Simulation summary

We ran DFT (r2SCAN) on La3Au2In4 (C2/m) and found that its average partial charge on lanthanum by Bader partitioning is 1.47 e, its average partial charge on gold by Bader partitioning is -1.35 e and its average partial charge on indium by Bader partitioning is -0.43 e. When orthorhombic BiSBr (Pnma, no. 62) is calculated with r2SCAN+rVV10, the average partial charge on bismuth by Bader partitioning is 1.41 e, the average partial charge on sulfur by Bader partitioning is -0.85 e and the average partial charge on bromine by Bader partitioning is -0.57 e. When tetragonal Zr2FeCu intermetallic (P4/mmm, no. 123) is calculated with DFT (r2SCAN), the average partial charge on zirconium by Bader partitioning is 1.24 e, the average partial charge on iron by Bader partitioning is -1.24 e and the average partial charge on copper by Bader partitioning is -1.24 e. We ran DFT (r2SCAN) on tetragonal strontium platinum phosphide SrPt2P2 (P4/nmm, no. 129) and found that its average partial charge on strontium by Bader partitioning is 1.42 e, its average partial charge on platinum by Bader partitioning is -0.55 e and its average partial charge on phosphorus by Bader partitioning is -0.17 e. When rhombohedral potassium lanthanum iridium oxide K2La2IrO7 (R-3c, no. 167) is calculated with DFT (r2SCAN), the average partial charge on potassium by Bader partitioning is 0.85 e, the average partial charge on lanthanum by Bader partitioning is 2.14 e, the average partial charge on iridium by Bader partitioning is 2.22 e and the average partial charge on oxygen by Bader partitioning is -1.17 e. When CeFeO3 (Pnma) is calculated with r2SCAN+U, the average partial charge on cerium by Bader partitioning is 2.14 e, the average partial charge on iron by Bader partitioning is 1.89 e and the average partial charge on oxygen by Bader partitioning is -1.34 e. When β-PbCsBr3 is calculated with r2SCAN+rVV10, the average partial charge on cesium by Bader partitioning is 0.87 e, the average partial charge on lead by Bader partitioning is 1.20 e and the average partial charge on bromine by Bader partitioning is -0.69 e. When triclinic barium lead americium oxide Ba2PbAmO6 (P-1, no. 2) is calculated with DFT (r2SCAN), the average partial charge on barium by Bader partitioning is 1.59 e, the average partial charge on lead by Bader partitioning is 2.08 e, the average partial charge on americium by Bader partitioning is 2.29 e and the average partial charge on oxygen by Bader partitioning is -1.26 e. We ran r2SCAN+U on Ac3ZnFe2O9 (P-3m1) and found that its average partial charge on zinc by Bader partitioning is 1.40 e, its average partial charge on iron by Bader partitioning is 1.92 e, its average partial charge on actinium by Bader partitioning is 2.29 e and its average partial charge on oxygen by Bader partitioning is -1.35 e. When tetragonal Ca2Au3ZnGa4 intermetallic (P-4m2, no. 115) is calculated with DFT (r2SCAN), the average partial charge on calcium by Bader partitioning is 1.45 e, the average partial charge on gold by Bader partitioning is -1.24 e, the average partial charge on zinc by Bader partitioning is -0.02 e and the average partial charge on gallium by Bader partitioning is 0.21 e. We ran DFT (r2SCAN) on orthorhombic LaCoAl2 intermetallic (Cmcm, no. 63) and found that its average partial charge on lanthanum by Bader partitioning is 1.16 e, its average partial charge on cobalt by Bader partitioning is -2.78 e and its average partial charge on aluminum by Bader partitioning is 0.81 e. We ran DFT (r2SCAN) on cubic WFe4Ni intermetallic (F-43m, no. 216) and found that its average partial charge on tungsten by Bader partitioning is 0.48 e, its average partial charge on iron by Bader partitioning is -0.08 e and its average partial charge on nickel by Bader partitioning is -0.17 e. When SrPtAgGa2 (P4/nmm) is calculated with DFT (r2SCAN), the average partial charge on strontium by Bader partitioning is 1.43 e, the average partial charge on platinum by Bader partitioning is -1.45 e, the average partial charge on silver by Bader partitioning is -0.50 e and the average partial charge on gallium by Bader partitioning is 0.26 e. We ran DFT (r2SCAN) on monoclinic La6Rh3Cu intermetallic (P21/m, no. 11) and found that its average partial charge on lanthanum by Bader partitioning is 1.15 e, its average partial charge on rhodium by Bader partitioning is -1.85 e and its average partial charge on copper by Bader partitioning is -1.35 e. We ran DFT (r2SCAN) on orthorhombic erbium cobalt phosphide ErCo5P3 (Pnma, no. 62) and found that its average partial charge on erbium by Bader partitioning is 1.65 e, its average partial charge on cobalt by Bader partitioning is 0.10 e and its average partial charge on phosphorus by Bader partitioning is -0.71 e. When orthorhombic sodium phosphide Na3P11 (Pbcn, no. 60) is calculated with DFT (r2SCAN), the average partial charge on sodium by Bader partitioning is 0.86 e and the average partial charge on phosphorus by Bader partitioning is -0.23 e.